Relaxed structures from a DFT study of W on Si's site at the C core of the basal 30° Shockley partial in SiC (P63mc)

They can include metastable forms and reference structures, such as a clean host or a free molecule. Learned potentials proposed many of the starting structures, and made any amorphous part.

The defect in the dipole's cell (C448Si447W, charge +2), relaxed in r2SCAN:
896
Lattice="19.1785 -20.1684 -0.681 18.2296 20.1684 0.7312 0 0 12.3107" pbc="T T T"
Si 17.157 0.309 0.036
Si 20.822 -2.199 0.136
C 15.401 -0.331 0.093
Si 11.912 0.21 0.068
C 17.267 -17.957 0.189
Si 20.821 -17.331 0.192
C 20.883 -15.441 0.247
C 20.898 -5.353 0.243
Si 19.108 -4.729 0.231
C 19.054 -2.834 0.161
C 24.433 -2.8 0.187
Si 15.5 -2.225 0.196
Si 26.209 -2.136 0.198
C 15.55 -15.434 0.284
Si 19.105 -14.807 0.258
C 19.139 -12.913 0.29
C 24.497 -12.923 0.313
Si 15.583 -12.288 0.324
Si 20.919 -12.286 0.291
C 15.592 -10.403 0.325
C 20.931 -10.397 0.302
Si 17.368 -9.772 0.302
Si 22.71 -9.759 0.324
C 17.363 -7.879 0.285
C 22.706 -7.86 0.318
Si 15.584 -7.263 0.299
Si 20.918 -7.243 0.284
C 15.565 -5.376 0.272
Si 13.787 -4.763 0.312
Si 24.474 -4.695 0.279
C 13.746 -2.864 0.276
Si 10.254 -2.333 0.331
C 13.805 -12.902 0.364
Si 26.281 -12.298 0.365
C 10.257 -10.389 0.426
C 26.287 -10.403 0.385
Si 12.037 -9.776 0.375
C 12.033 -7.891 0.355
Si 10.254 -7.289 0.415
Si 26.284 -7.208 0.393
C 10.25 -5.411 0.418
C 26.281 -5.3 0.36
Si 28.069 -9.764 0.454
C 28.067 -7.857 0.478
Si 8.479 -4.792 0.49
Si 29.894 -4.697 0.544
C 8.487 -2.901 0.522
Si 8.648 0.175 0.542
C 31.672 -5.351 0.597
C 29.939 -2.802 0.604
Si 4.989 -2.228 0.642
C 3.216 -2.845 0.66
Si 31.751 -2.191 0.689
C 5.069 -0.328 0.738
C 31.879 -0.297 0.835
Si 3.313 0.31 0.77
Si 35.415 0.321 0.835
Si 30.141 0.345 0.909
C 3.417 2.202 0.869
Si 6.971 2.818 0.925
C 8.829 2.146 1
C 30.202 2.243 1.025
Si 33.735 2.846 0.96
C 7.08 4.692 0.997
Si 5.277 5.352 0.964
Si 28.48 2.972 1.142
Si 32.015 5.375 1.069
C 10.695 7.215 1.13
C 28.491 4.829 1.163
Si 10.734 5.324 1.174
Si 26.711 5.421 1.241
C 26.709 7.299 1.232
Si 12.485 7.864 1.213
Si 28.488 7.904 1.172
C 12.466 9.754 1.219
Si 24.927 10.398 1.226
C 24.928 12.282 1.22
Si 12.473 12.925 1.249
C 25 2.253 1.317
C 12.511 4.681 1.273
C 23.184 4.754 1.324
Si 16.089 5.354 1.337
Si 21.409 5.374 1.346
C 16.055 7.246 1.289
C 21.385 7.265 1.311
Si 17.834 7.879 1.308
Si 23.156 7.897 1.285
C 17.819 9.766 1.294
C 23.15 9.778 1.265
Si 14.253 10.394 1.265
Si 19.599 10.4 1.292
C 14.253 12.291 1.283
C 19.603 12.293 1.298
Si 17.827 12.916 1.307
Si 23.157 12.906 1.267
C 17.851 14.805 1.337
C 23.172 14.793 1.296
Si 16.079 15.439 1.337
Si 21.405 15.428 1.333
Si 25.076 0.353 1.439
C 14.373 2.187 1.444
C 19.711 2.216 1.432
Si 12.591 2.793 1.415
Si 17.93 2.838 1.434
Si 23.227 2.866 1.374
C 17.87 4.726 1.364
C 16.13 17.334 1.398
Si 17.917 17.963 1.414
C 23.344 -0.297 1.529
Si 19.814 0.32 1.539
C 17.999 19.859 1.491
C 18.064 -0.322 1.58
Si 14.477 0.291 1.613
C 19.927 -17.959 1.717
Si 18.159 -17.328 1.737
C 16.397 -2.847 1.735
C 21.731 -2.822 1.697
Si 18.157 -2.212 1.689
Si 23.504 -2.181 1.691
C 12.676 -0.36 1.708
C 18.212 -15.439 1.792
Si 16.442 -14.804 1.823
Si 21.78 -14.811 1.796
C 21.816 -12.915 1.827
Si 18.248 -12.288 1.834
C 18.259 -10.401 1.839
Si 20.036 -9.766 1.838
C 14.695 -7.88 1.847
C 20.031 -7.871 1.825
Si 18.249 -7.253 1.817
C 18.227 -5.364 1.782
C 23.582 -5.334 1.821
Si 16.445 -4.742 1.794
Si 21.784 -4.717 1.777
C 27.207 -2.722 1.817
Si 12.839 -2.251 1.812
C 16.47 -12.912 1.854
Si 12.923 -12.275 1.913
Si 23.598 -12.287 1.852
C 12.928 -10.396 1.906
C 23.609 -10.395 1.869
Si 14.702 -9.772 1.866
Si 25.39 -9.755 1.916
C 25.388 -7.848 1.921
Si 12.915 -7.27 1.883
Si 23.597 -7.228 1.862
C 12.896 -5.378 1.867
Si 11.116 -4.765 1.941
Si 27.191 -4.653 1.905
C 11.07 -2.828 1.945
Si 9.365 -9.775 1.973
C 9.362 -7.896 1.96
Si 7.589 -7.279 2.018
Si 28.966 -7.221 2.035
C 7.598 -5.397 2.039
C 28.975 -5.319 2.052
Si 5.836 -4.753 2.099
Si 7.663 -2.267 2.104
Si 29.051 -2.158 2.144
Si 32.58 -4.721 2.159
C 5.877 -2.851 2.154
C 32.63 -2.825 2.227
Si 2.341 -2.211 2.211
C 7.834 -0.349 2.173
Si 34.428 -2.201 2.264
C 2.416 -0.314 2.287
Si 0.659 0.318 2.312
Si 6.011 0.286 2.265
Si 27.636 0.551 2.348
C 34.519 -0.306 2.363
Si 32.759 0.33 2.4
C 6.12 2.176 2.439
Si 4.322 2.825 2.426
C 29.274 -0.293 2.454
C 32.843 2.22 2.494
C 4.389 4.714 2.486
Si 31.09 2.862 2.565
C 9.798 4.661 2.641
C 31.124 4.751 2.614
Si 7.994 5.323 2.567
C 8.008 7.224 2.585
C 27.621 2.37 2.705
Si 9.837 2.773 2.691
Si 29.369 5.419 2.694
C 29.376 7.297 2.703
Si 9.791 7.86 2.662
C 9.788 9.756 2.682
Si 11.571 10.398 2.749
Si 25.853 2.919 2.826
C 25.828 4.792 2.799
Si 13.416 5.34 2.819
Si 24.057 5.398 2.846
C 13.379 7.233 2.768
C 24.044 7.283 2.821
Si 15.163 7.872 2.817
Si 20.498 7.886 2.848
Si 25.819 7.904 2.777
C 15.145 9.76 2.81
C 20.486 9.771 2.83
C 25.815 9.779 2.757
Si 16.929 10.397 2.831
Si 22.263 10.402 2.809
C 11.569 12.3 2.773
C 16.931 12.292 2.842
C 22.267 12.292 2.808
Si 15.153 12.918 2.831
Si 20.494 12.914 2.837
C 11.626 2.136 2.914
C 22.359 2.23 2.933
C 15.2 4.714 2.878
C 20.53 4.736 2.897
Si 18.753 5.363 2.895
C 18.723 7.256 2.854
C 15.177 14.808 2.861
C 20.515 14.802 2.866
Si 18.746 15.435 2.885
C 18.792 17.33 2.942
C 26.056 -0.247 2.991
Si 22.451 0.336 3.049
C 17.051 2.205 2.986
Si 15.267 2.828 2.971
Si 20.584 2.848 2.957
C 15.412 -0.336 3.141
C 20.702 -0.311 3.097
Si 17.163 0.308 3.096
C 19.053 -2.834 3.242
Si 20.819 -2.199 3.216
C 17.266 -17.957 3.266
Si 20.826 -17.332 3.267
C 20.884 -15.442 3.324
Si 19.106 -14.808 3.336
C 15.566 -5.376 3.347
C 20.897 -5.353 3.323
Si 19.107 -4.729 3.31
C 13.748 -2.869 3.336
C 24.449 -2.787 3.263
Si 15.501 -2.228 3.263
Si 26.237 -2.116 3.282
Si 11.803 0.243 3.309
C 15.551 -15.433 3.361
C 13.806 -12.902 3.441
C 19.139 -12.913 3.367
C 24.498 -12.922 3.39
Si 15.583 -12.288 3.4
Si 20.92 -12.287 3.368
Si 26.284 -12.301 3.44
C 15.592 -10.403 3.399
C 20.931 -10.397 3.38
Si 17.368 -9.772 3.379
Si 22.71 -9.76 3.402
C 12.033 -7.891 3.433
C 17.363 -7.879 3.361
C 22.706 -7.862 3.396
Si 15.585 -7.263 3.376
Si 20.918 -7.243 3.363
C 26.283 -5.3 3.435
Si 13.788 -4.764 3.385
Si 24.48 -4.688 3.357
C 10.256 -10.387 3.504
C 26.288 -10.403 3.463
Si 12.037 -9.775 3.451
Si 28.069 -9.763 3.531
Si 10.253 -7.289 3.483
Si 26.285 -7.208 3.47
C 10.248 -5.413 3.489
C 28.067 -7.856 3.555
Si 8.476 -4.793 3.578
Si 29.893 -4.698 3.627
C 8.475 -2.91 3.634
Si 10.233 -2.321 3.592
C 31.671 -5.351 3.675
C 3.218 -2.843 3.731
C 29.935 -2.804 3.694
Si 4.994 -2.224 3.712
Si 31.746 -2.186 3.774
C 5.082 -0.325 3.78
Si 3.32 0.31 3.826
Si 8.602 0.262 3.831
C 31.859 -0.293 3.931
Si 35.417 0.321 3.912
C 3.424 2.201 3.943
Si 30.101 0.353 4.005
Si 7.03 2.811 4.02
Si 33.735 2.847 4.037
Si 5.291 5.349 4.042
C 8.814 2.142 4.08
C 30.204 2.241 4.109
C 7.081 4.697 4.073
Si 32.016 5.375 4.146
C 10.223 -0.506 4.154
Si 28.474 2.929 4.229
C 28.486 4.804 4.245
Si 10.714 5.316 4.22
C 10.694 7.218 4.207
Si 28.487 7.907 4.25
C 12.51 4.691 4.341
Si 26.713 5.416 4.319
C 26.71 7.296 4.309
Si 12.479 7.862 4.291
C 12.466 9.755 4.297
C 23.15 9.778 4.342
Si 14.252 10.394 4.342
Si 24.927 10.399 4.303
C 24.929 12.284 4.296
Si 12.473 12.926 4.327
Si 23.158 12.908 4.342
C 25 2.262 4.391
Si 23.228 2.867 4.449
C 17.869 4.726 4.443
C 23.184 4.755 4.401
Si 16.088 5.353 4.416
Si 21.409 5.374 4.423
C 16.055 7.247 4.368
C 21.385 7.266 4.389
Si 17.834 7.879 4.386
Si 23.156 7.897 4.362
C 17.819 9.766 4.372
Si 19.599 10.4 4.37
C 14.253 12.292 4.36
C 19.603 12.293 4.376
Si 17.827 12.916 4.385
C 17.851 14.805 4.415
C 23.173 14.795 4.367
Si 16.079 15.439 4.415
Si 21.407 15.43 4.407
Si 25.116 0.37 4.499
C 14.367 2.191 4.507
C 19.71 2.215 4.513
Si 12.562 2.802 4.452
Si 17.928 2.837 4.515
C 16.13 17.333 4.475
Si 17.917 17.963 4.491
C 23.365 -0.288 4.589
Si 19.805 0.32 4.619
C 18 19.859 4.57
C 18.046 -0.32 4.662
Si 14.548 0.294 4.672
C 19.929 -17.961 4.793
Si 18.16 -17.329 4.813
C 16.387 -2.843 4.814
C 21.736 -2.82 4.772
Si 18.15 -2.211 4.768
Si 23.509 -2.173 4.764
C 12.854 -0.366 4.757
C 18.213 -15.439 4.869
Si 16.441 -14.805 4.901
Si 21.781 -14.808 4.873
C 16.469 -12.911 4.932
C 21.815 -12.913 4.905
Si 18.248 -12.288 4.911
Si 23.6 -12.289 4.928
C 18.259 -10.401 4.917
C 23.609 -10.396 4.947
Si 14.707 -9.778 4.944
Si 20.036 -9.766 4.916
C 14.706 -7.893 4.924
C 20.03 -7.871 4.903
Si 18.247 -7.253 4.895
Si 23.597 -7.228 4.938
C 12.929 -5.418 4.944
C 18.224 -5.364 4.86
C 23.584 -5.334 4.895
Si 16.44 -4.74 4.873
Si 21.786 -4.716 4.853
C 27.198 -2.732 4.898
Si 12.879 -2.268 4.883
Si 12.923 -12.274 4.99
C 12.928 -10.395 4.983
Si 25.391 -9.755 4.992
C 9.365 -7.889 5.038
C 25.388 -7.847 4.998
Si 12.931 -7.289 4.96
Si 11.156 -4.841 5.015
Si 27.188 -4.656 4.983
C 11.169 -3.008 5.015
Si 9.366 -9.772 5.051
Si 7.588 -7.28 5.097
Si 28.965 -7.223 5.113
C 7.589 -5.403 5.118
C 28.973 -5.322 5.13
Si 5.826 -4.759 5.177
Si 32.581 -4.722 5.236
C 5.842 -2.868 5.234
Si 7.598 -2.256 5.187
Si 29.022 -2.147 5.223
C 32.635 -2.828 5.302
Si 2.348 -2.211 5.287
Si 34.43 -2.201 5.341
C 7.612 -0.355 5.274
C 2.434 -0.314 5.361
C 34.525 -0.306 5.438
Si 0.667 0.317 5.388
Si 5.922 0.301 5.356
C 29.161 -0.262 5.515
Si 32.771 0.331 5.469
C 6.099 2.188 5.515
Si 4.323 2.834 5.503
C 32.847 2.221 5.572
Si 31.094 2.864 5.64
C 4.385 4.721 5.562
Si 7.999 5.318 5.637
Si 9.811 2.747 5.694
C 9.798 4.654 5.708
C 31.126 4.753 5.691
C 8.008 7.223 5.663
Si 9.791 7.858 5.736
C 27.592 2.373 5.779
Si 29.371 5.422 5.763
C 13.376 7.231 5.846
C 29.377 7.299 5.777
C 9.787 9.756 5.76
C 25.816 9.781 5.834
Si 11.571 10.397 5.826
C 10.246 -0.515 5.893
Si 25.839 2.93 5.901
C 25.823 4.799 5.878
Si 13.406 5.334 5.891
Si 24.054 5.401 5.924
C 18.723 7.256 5.931
C 24.043 7.286 5.899
Si 15.16 7.871 5.894
Si 20.498 7.886 5.926
Si 25.819 7.904 5.853
C 15.144 9.76 5.887
C 20.487 9.772 5.908
Si 16.928 10.396 5.908
Si 22.264 10.403 5.886
C 11.569 12.3 5.851
C 16.931 12.291 5.92
C 22.268 12.293 5.885
Si 15.153 12.917 5.909
Si 20.495 12.915 5.914
C 15.178 14.807 5.939
C 20.516 14.803 5.943
C 25.949 -0.285 6.048
C 11.641 2.155 5.968
C 22.363 2.23 6.01
Si 15.249 2.825 6.042
Si 20.586 2.848 6.034
C 15.194 4.714 5.957
C 20.532 4.736 5.975
Si 18.754 5.363 5.973
Si 18.747 15.436 5.962
C 18.795 17.331 6.019
Si 22.462 0.336 6.117
Si 27.59 0.555 6.142
C 17.04 2.206 6.065
C 15.4 -0.33 6.249
C 20.711 -0.311 6.17
Si 11.873 0.259 6.206
Si 17.155 0.31 6.193
C 17.267 -17.957 6.344
Si 20.823 -17.331 6.345
C 19.055 -2.834 6.317
C 24.433 -2.8 6.342
Si 20.822 -2.199 6.291
C 15.55 -15.434 6.44
C 20.883 -15.442 6.401
Si 19.106 -14.807 6.413
C 19.139 -12.913 6.445
Si 20.92 -12.287 6.445
C 17.363 -7.879 6.44
Si 20.918 -7.243 6.44
C 15.564 -5.375 6.428
C 20.898 -5.353 6.399
Si 19.108 -4.729 6.386
Si 24.474 -4.695 6.435
C 13.745 -2.863 6.432
Si 15.498 -2.223 6.352
Si 26.209 -2.136 6.353
C 13.805 -12.902 6.519
C 24.499 -12.926 6.468
Si 15.583 -12.288 6.479
Si 26.284 -12.302 6.513
C 15.592 -10.403 6.48
C 20.931 -10.397 6.458
C 26.287 -10.404 6.541
Si 12.037 -9.776 6.53
Si 17.368 -9.772 6.457
Si 22.711 -9.759 6.478
C 12.033 -7.892 6.511
C 22.706 -7.86 6.473
Si 15.584 -7.263 6.454
Si 26.284 -7.208 6.548
C 26.281 -5.3 6.515
Si 13.786 -4.76 6.467
Si 10.25 -2.325 6.486
C 10.257 -10.389 6.581
Si 28.069 -9.764 6.608
C 28.067 -7.857 6.634
Si 10.254 -7.289 6.57
C 10.25 -5.413 6.573
Si 8.479 -4.792 6.643
Si 29.894 -4.697 6.699
C 8.486 -2.909 6.677
Si 8.664 0.235 6.725
C 31.672 -5.351 6.752
C 3.216 -2.845 6.814
C 29.939 -2.802 6.759
Si 4.989 -2.227 6.795
Si 31.751 -2.191 6.844
C 5.066 -0.329 6.888
Si 3.313 0.31 6.922
C 31.879 -0.297 6.991
Si 35.416 0.321 6.99
C 3.417 2.202 7.019
Si 30.141 0.345 7.065
C 8.84 2.109 7.133
Si 7.036 2.79 7.081
Si 33.735 2.846 7.115
C 7.087 4.684 7.149
Si 5.293 5.343 7.116
C 30.202 2.243 7.18
Si 32.015 5.375 7.224
Si 28.48 2.973 7.297
C 28.491 4.829 7.318
Si 10.704 5.305 7.278
C 10.69 7.211 7.285
Si 28.488 7.904 7.327
C 12.499 4.686 7.423
Si 26.711 5.421 7.396
C 16.055 7.247 7.444
C 26.709 7.299 7.387
Si 12.476 7.86 7.366
Si 23.156 7.897 7.44
C 12.465 9.754 7.375
C 17.819 9.766 7.449
C 23.15 9.778 7.42
Si 14.251 10.393 7.419
Si 19.599 10.4 7.448
Si 24.927 10.398 7.381
C 14.253 12.291 7.438
C 24.928 12.282 7.374
Si 12.473 12.925 7.405
Si 23.157 12.906 7.421
C 23.172 14.792 7.449
C 25 2.253 7.472
Si 12.537 2.792 7.514
Si 23.227 2.866 7.53
C 17.869 4.726 7.52
C 23.184 4.754 7.479
Si 16.088 5.354 7.489
Si 21.409 5.374 7.501
C 21.385 7.266 7.467
Si 17.834 7.879 7.463
C 19.603 12.293 7.453
Si 17.827 12.916 7.463
C 17.851 14.805 7.492
Si 16.079 15.439 7.493
Si 21.406 15.428 7.487
Si 25.076 0.353 7.594
C 14.343 2.189 7.589
C 19.71 2.216 7.588
Si 17.928 2.838 7.588
C 16.13 17.334 7.553
Si 17.917 17.963 7.568
C 17.999 19.859 7.645
C 18.063 -0.322 7.735
C 23.345 -0.297 7.684
Si 19.814 0.32 7.694
Si 18.157 -2.212 7.844
Si 23.504 -2.181 7.847
Si 14.462 0.295 7.761
C 19.926 -17.959 7.87
Si 18.159 -17.328 7.891
C 18.212 -15.439 7.947
Si 21.78 -14.811 7.949
C 18.227 -5.364 7.937
Si 16.445 -4.742 7.949
Si 21.784 -4.717 7.932
C 16.397 -2.847 7.889
C 21.732 -2.822 7.853
C 12.665 -0.352 7.852
Si 16.442 -14.804 7.978
C 16.47 -12.912 8.009
C 21.816 -12.915 7.982
Si 18.248 -12.288 7.989
Si 23.599 -12.288 8.003
C 18.259 -10.401 7.995
C 23.608 -10.395 8.024
Si 14.702 -9.772 8.022
Si 20.036 -9.766 7.993
C 14.695 -7.88 8.002
C 20.031 -7.871 7.98
Si 12.915 -7.27 8.037
Si 18.249 -7.253 7.972
Si 23.597 -7.228 8.017
C 12.895 -5.379 8.021
C 23.583 -5.334 7.976
C 27.207 -2.722 7.972
Si 12.833 -2.241 7.961
Si 12.923 -12.275 8.068
C 12.928 -10.396 8.061
Si 9.365 -9.776 8.129
Si 25.39 -9.755 8.068
C 9.362 -7.897 8.115
C 25.388 -7.848 8.076
Si 11.116 -4.766 8.095
Si 27.191 -4.653 8.06
C 11.069 -2.832 8.1
Si 7.588 -7.28 8.173
Si 28.965 -7.221 8.191
C 7.596 -5.401 8.193
C 28.975 -5.319 8.207
Si 5.833 -4.758 8.254
Si 32.58 -4.721 8.315
C 5.869 -2.86 8.309
Si 7.655 -2.28 8.252
Si 29.051 -2.158 8.299
C 7.809 -0.385 8.316
C 32.63 -2.825 8.382
Si 2.34 -2.211 8.364
Si 34.428 -2.201 8.42
C 2.415 -0.314 8.44
Si 6.004 0.278 8.414
C 34.519 -0.306 8.518
Si 0.658 0.318 8.466
Si 27.636 0.551 8.503
C 29.274 -0.293 8.61
Si 32.759 0.33 8.556
C 6.105 2.171 8.581
C 32.844 2.22 8.65
Si 4.319 2.822 8.573
C 4.387 4.713 8.638
Si 9.784 2.725 8.733
Si 31.09 2.862 8.721
Si 7.99 5.316 8.707
C 8.005 7.219 8.74
C 9.787 4.637 8.782
C 31.124 4.751 8.769
Si 29.369 5.419 8.849
Si 9.786 7.855 8.806
C 9.787 9.752 8.839
C 27.621 2.37 8.861
C 13.377 7.231 8.922
C 29.376 7.297 8.858
Si 25.819 7.903 8.932
C 25.815 9.779 8.912
Si 11.57 10.395 8.903
C 11.569 12.299 8.929
Si 25.854 2.919 8.981
C 15.195 4.713 9.031
C 25.828 4.792 8.954
Si 13.41 5.338 8.956
Si 24.057 5.398 9.002
C 18.723 7.256 9.009
C 24.044 7.283 8.977
Si 15.162 7.871 8.971
Si 20.498 7.886 9.003
C 15.144 9.759 8.965
C 20.486 9.771 8.985
Si 16.928 10.397 8.986
Si 22.263 10.402 8.964
C 16.931 12.291 8.997
C 22.267 12.291 8.963
Si 15.153 12.917 8.986
Si 20.494 12.914 8.992
C 15.177 14.807 9.017
C 20.514 14.801 9.021
Si 18.745 15.435 9.04
C 26.056 -0.247 9.147
C 11.6 2.132 9.071
C 17.042 2.205 9.137
C 22.359 2.23 9.088
Si 15.255 2.826 9.108
Si 20.583 2.848 9.112
C 20.53 4.737 9.052
Si 18.753 5.363 9.05
C 18.791 17.33 9.097
Si 17.16 0.308 9.249
Si 22.451 0.336 9.204
C 15.409 -0.335 9.291
C 20.702 -0.311 9.252
C 17.267 -17.956 9.422
Si 20.822 -17.332 9.421
C 19.053 -2.834 9.397
C 24.449 -2.787 9.418
Si 15.5 -2.228 9.415
Si 20.819 -2.199 9.371
Si 26.238 -2.117 9.437
Si 11.8 0.239 9.447
C 15.551 -15.433 9.517
C 20.883 -15.442 9.479
Si 19.105 -14.807 9.49
C 19.139 -12.913 9.523
C 24.496 -12.922 9.545
Si 20.919 -12.286 9.522
C 20.931 -10.397 9.535
Si 17.368 -9.772 9.534
C 17.363 -7.879 9.516
Si 15.584 -7.264 9.531
Si 20.918 -7.243 9.518
C 15.565 -5.376 9.502
C 20.897 -5.353 9.478
Si 13.787 -4.765 9.538
Si 19.107 -4.73 9.465
Si 24.48 -4.688 9.512
C 13.747 -2.869 9.486
C 13.806 -12.902 9.596
Si 15.583 -12.288 9.556
Si 26.28 -12.298 9.586
C 15.592 -10.403 9.555
C 26.287 -10.403 9.618
Si 12.037 -9.776 9.606
Si 22.71 -9.76 9.556
C 12.034 -7.891 9.588
C 22.706 -7.862 9.551
Si 10.254 -7.291 9.639
Si 26.284 -7.209 9.625
C 10.249 -5.415 9.644
C 26.283 -5.3 9.591
C 10.257 -10.388 9.659
Si 28.069 -9.764 9.685
C 28.067 -7.857 9.711
Si 8.476 -4.8 9.732
Si 10.231 -2.331 9.741
C 31.671 -5.351 9.83
Si 29.893 -4.699 9.782
C 8.473 -2.919 9.787
C 29.935 -2.804 9.849
C 3.215 -2.845 9.886
Si 4.989 -2.23 9.864
Si 31.746 -2.186 9.929
C 5.073 -0.329 9.934
Si 8.568 0.196 9.939
Si 3.314 0.309 9.98
C 31.859 -0.293 10.087
Si 35.418 0.321 10.068
C 3.419 2.201 10.095
Si 30.101 0.353 10.16
C 8.749 2.093 10.175
Si 6.972 2.806 10.154
Si 33.735 2.847 10.192
C 7.072 4.691 10.224
Si 5.278 5.351 10.191
C 10.216 -0.506 10.303
C 30.204 2.241 10.264
Si 10.719 5.308 10.322
Si 32.016 5.375 10.301
Si 28.474 2.929 10.384
C 28.486 4.804 10.4
C 10.688 7.205 10.362
Si 12.482 7.857 10.445
Si 28.487 7.907 10.405
C 25 2.262 10.546
C 12.507 4.688 10.495
Si 26.713 5.416 10.475
C 16.054 7.245 10.522
C 21.385 7.266 10.544
C 26.71 7.296 10.465
Si 17.834 7.878 10.541
Si 23.156 7.897 10.517
C 12.463 9.75 10.453
C 17.818 9.766 10.527
C 23.15 9.778 10.498
Si 14.251 10.392 10.497
Si 19.599 10.4 10.526
Si 24.927 10.399 10.458
C 14.252 12.29 10.516
C 19.603 12.293 10.531
C 24.929 12.283 10.452
Si 12.472 12.925 10.482
Si 17.827 12.916 10.541
Si 23.157 12.905 10.497
C 23.171 14.791 10.523
Si 12.581 2.806 10.562
Si 23.228 2.867 10.604
C 17.868 4.725 10.597
C 23.184 4.755 10.556
Si 16.087 5.352 10.567
Si 21.409 5.374 10.578
C 17.851 14.805 10.571
Si 16.079 15.438 10.57
Si 21.405 15.428 10.563
C 16.13 17.333 10.631
Si 17.917 17.963 10.647
C 23.365 -0.288 10.744
Si 25.116 0.37 10.654
C 14.37 2.186 10.661
C 19.708 2.215 10.666
Si 17.926 2.836 10.666
C 18 19.859 10.725
C 18.045 -0.321 10.815
Si 14.552 0.287 10.823
Si 19.804 0.319 10.773
C 19.929 -17.96 10.949
C 21.736 -2.82 10.927
Si 18.15 -2.211 10.922
Si 23.509 -2.173 10.919
C 12.855 -0.373 10.904
Si 18.16 -17.329 10.969
C 18.213 -15.439 11.025
Si 21.775 -14.807 11.028
C 18.224 -5.364 11.015
Si 16.44 -4.741 11.027
Si 21.786 -4.716 11.008
C 16.386 -2.843 10.968
Si 12.883 -2.278 11.034
Si 16.441 -14.804 11.056
C 16.469 -12.911 11.087
C 21.814 -12.912 11.06
Si 12.923 -12.274 11.146
Si 18.248 -12.288 11.067
Si 23.597 -12.286 11.082
C 12.929 -10.395 11.139
C 18.259 -10.401 11.072
C 23.608 -10.395 11.102
Si 14.707 -9.778 11.099
Si 20.036 -9.766 11.071
Si 25.39 -9.755 11.147
C 14.706 -7.893 11.08
C 20.03 -7.871 11.058
Si 12.931 -7.29 11.115
Si 18.247 -7.253 11.05
Si 23.597 -7.228 11.093
C 12.929 -5.417 11.099
C 23.584 -5.335 11.05
Si 27.188 -4.656 11.138
C 27.198 -2.732 11.053
Si 9.366 -9.772 11.207
C 9.365 -7.889 11.193
C 25.388 -7.847 11.154
Si 11.156 -4.844 11.17
C 11.168 -3.006 11.17
Si 7.587 -7.282 11.253
Si 28.965 -7.223 11.268
C 7.589 -5.403 11.275
C 28.973 -5.323 11.286
Si 5.823 -4.764 11.332
Si 7.591 -2.278 11.335
Si 32.581 -4.722 11.392
C 5.836 -2.873 11.389
Si 2.347 -2.211 11.443
Si 29.022 -2.147 11.378
C 7.6 -0.372 11.417
C 32.635 -2.828 11.458
Si 34.43 -2.201 11.496
C 2.434 -0.314 11.518
Si 0.666 0.317 11.544
Si 5.908 0.29 11.508
C 34.525 -0.306 11.593
Si 32.771 0.331 11.625
C 29.161 -0.262 11.67
C 6.085 2.183 11.671
C 32.847 2.221 11.727
Si 4.304 2.834 11.657
C 4.381 4.721 11.718
W 9.842 2.692 11.787
Si 31.094 2.864 11.795
C 31.126 4.753 11.846
Si 7.945 5.336 11.786
C 8.003 7.225 11.817
C 27.591 2.373 11.934
C 9.783 4.67 11.883
Si 29.371 5.422 11.919
C 29.377 7.299 11.932
Si 9.791 7.856 11.891
C 9.787 9.751 11.915
C 10.254 -0.499 12.025
C 25.823 4.799 12.033
Si 13.411 5.333 12.046
C 13.377 7.228 12.001
Si 15.163 7.87 12.049
Si 25.819 7.904 12.009
C 15.144 9.758 12.042
C 25.816 9.781 11.99
Si 11.571 10.396 11.982
Si 22.264 10.402 12.042
C 11.569 12.298 12.007
C 22.268 12.293 12.041
Si 25.839 2.93 12.056
C 15.195 4.711 12.111
C 20.531 4.736 12.129
Si 18.753 5.362 12.127
Si 24.053 5.401 12.079
C 18.723 7.256 12.086
C 24.043 7.286 12.055
Si 20.498 7.886 12.081
C 20.487 9.771 12.063
Si 16.928 10.396 12.063
C 16.931 12.291 12.075
Si 15.153 12.916 12.064
Si 20.495 12.914 12.07
C 15.178 14.806 12.094
C 20.516 14.803 12.099
Si 18.747 15.436 12.118
C 25.949 -0.285 12.203
C 11.734 2.126 12.162
C 17.043 2.205 12.219
C 22.363 2.23 12.165
Si 15.257 2.825 12.199
Si 20.585 2.848 12.189
C 18.795 17.331 12.175
C 20.71 -0.311 12.324
Si 22.462 0.336 12.272
Si 27.59 0.555 12.297
